First-principles data

Compound	Symmetry	Functional	Result
AlCsHP	P6₃mc	r2SCAN meta-GGA	avg. Bader charge (Cs) 0.76 e; avg. Bader charge (Al) 2.17 e; avg. Bader charge (P) -2.13 e; avg. Bader charge (H) -0.80 e
P₆Rh₇Sc₄	Im-3m	r2SCAN meta-GGA	absorption cross section per unit volume of a small sphere in water from 400 to 700 nm 12 μm²/μm³; absorption cross section per unit volume of a small sphere in water from 700 to 1350 nm 4.2 μm²/μm³
AlCaMg	Amm2	r2SCAN meta-GGA	electronic density of states at the Fermi level N(EF) 0.49 per eV per atom
HfMgPtRh	F-43m	r2SCAN meta-GGA	L* value 67; CIELAB red-green coordinate a* 11; color parameter b* 0.00; C*ab 11
GeInSe	R-3m	GW (G0W0@r²SCAN)	calculated Eg (direct) 0.79 eV; quasiparticle residue at the top of the valence band 0.75; CBM quasiparticle weight Z 0.77; bandgap calculated with spin–orbit coupling (SOC) 0.78 eV; calculated spin-orbit-corrected direct band-gap energy 0.78 eV
Mg2IrIn	P63/mmc	r2SCAN meta-GGA	elastic stiffness constant C11 167 GPa; elastic stiffness constant C12 115 GPa; elastic stiffness constant C13 42.3 GPa; elastic stiffness constant C33 152 GPa; elastic stiffness constant C44 20.9 GPa
CuMg₂Rh₂Sc₅	P4/mbm	r2SCAN meta-GGA	ρ × λ (worst axis) 26.7 ×10⁻¹⁶ Ω m²
C₂Zr₃	P-3m1	r2SCAN meta-GGA	Zr 4d PDOS per atom integrated over occupied states 2.8; C 2p PDOS per atom integrated over occupied states 3.3; occupied C 2p band center relative to the Fermi level -3.25 eV
C₂FeO₆Zn	P-1	r²SCAN+U shifted to the HSE06 gap	refractive index along c* at a wavelength of 589 nm 1.66; n(589 nm) at 43° from the b axis 1.90; refractive index at 589 nm for light polarized at 14° to a 1.91
AlBa₂NbS₆	R-3m	HSE06 hybrid DFT	calculated Eg (direct) 0.83 eV; bandgap calculated with spin–orbit coupling (SOC) 0.82 eV
Ag₂BaF₈Zn	P-1	r2SCAN meta-GGA	hull distance 62 meV atom⁻¹; cohesive energy (E_coh) 3.67 eV per atom; crystal density 5.18 g cm⁻³
AlCCl₄CuO	P-1	r²SCAN+rVV10	elastic shear modulus 4.7 GPa; Young's modulus E 12.6 GPa; Poisson's ratio σ 0.33; crystal density 2.39 g cm⁻³; hydrostatic bulk modulus 11.3 GPa; universal anisotropy index A^U 10